First-principles data

formula & space group & system & experiment & method & calculated band gap [eV] \\
\hline
V$_{3}$Mo$_{2}$Cr$_{4}$ & P$\bar{3}$m1 & (10$\bar{1}$0) face, film thickness 7.2 Å & - & HSE06 hybrid DFT & 0.00 \\
Ga$_{2}$SbS$_{4}$ & I4/m & (100) face, film thickness 14.4 Å & - & r2SCAN meta-GGA & 0.00 \\
Y$_{6}$AsN$_{2}$S$_{2}$ & C2/m & (110) face, film thickness 10.6 Å & - & HSE06 hybrid DFT & 0.00 \\
Hf3Zr2CN4 & I4/mmm & (110) surface, 4.5 Å film & - & HSE12s & 0.00 \\
TiNi$_{2}$Sn & Fm$\bar{3}$m & - & band gap 0 eV (Heusler, a metal, no gap) & HSE12s+SOC & 0.00 \\
CuV$_{2}$O$_{6}$ & P$\bar{1}$ & (110) face, film thickness 12.8 Å & - & HISS & 4.02 \\
CdZn2SeTe2 & I-4m2 & (100) surface, 6.4 Å film & - & TASK & 2.38 \\
Zr$_{2}$VTe$_{6}$ & C2/m & - & - & HSE06+D3(BJ) & 0.00 \\